First-principles data

With DFT (PBEsol), we obtain for hexagonal zirconium monophosphide a phonon-limited resistivity at 300 K of 25 μΩ cm.
With DFT (r2SCAN), we obtain for CuRh2Se4 (Fd-3m) a magnetic moment of 0.0 μB per atom.
With r²SCAN+rVV10, we obtain for Ag5KSe (Cmcm, no. 63) a spin polarisation of the current, negative for the minority spin of 0.0 %, a root-mean-square Fermi velocity of 8.85 10⁵ m/s, a lowest plasma frequency of any direction of 0.88 eV, a resistivity times mean free path of 34.9 10⁻¹⁶ Ω m², a resistivity times mean free path, along the best axis of 23.1 10⁻¹⁶ Ω m² and a resistivity times mean free path, along the worst axis of 238.9 10⁻¹⁶ Ω m².
Calculations on ordered Cs0.5Rb0.5CdF3 (P4/mmm, no. 123) with r²SCAN+rVV10 yield a formation energy of -2.8 eV per atom.
With DFT (r2SCAN), we obtain for InAg2Mg (Fm-3m, no. 225) a calculated band gap of 0.0 eV.
With DFT (r2SCAN), we obtain for ThY2C3 (P-3m1, no. 164) a volume of 17 Å³ per atom.
Calculations on CsCN3H4 (Pnma, no. 62) with DFT (r2SCAN) yield a volume of 11 Å³ per atom.
With r²SCAN+rVV10, we obtain for BaAuSb (P-6m2) a formation energy of -1.0 eV per atom.
Calculations on NaCs2BAs2 (C2/m, no. 12) with r²SCAN+rVV10 yield a formation energy of -0.5 eV per atom.
With r²SCAN+rVV10, we obtain for potassium hexafluorovanadate(V) (R-3, no. 148) (remark: without LO-TO splitting) a highest zone-center phonon of 675 cm⁻¹.
With DFT (r2SCAN), we obtain for AlOsTa (P4/nmm, no. 129) a formation energy of -0.5 eV per atom.
With DFT (r2SCAN), we obtain for AuKRb (Pnma, no. 62) a formation energy of -0.2 eV per atom.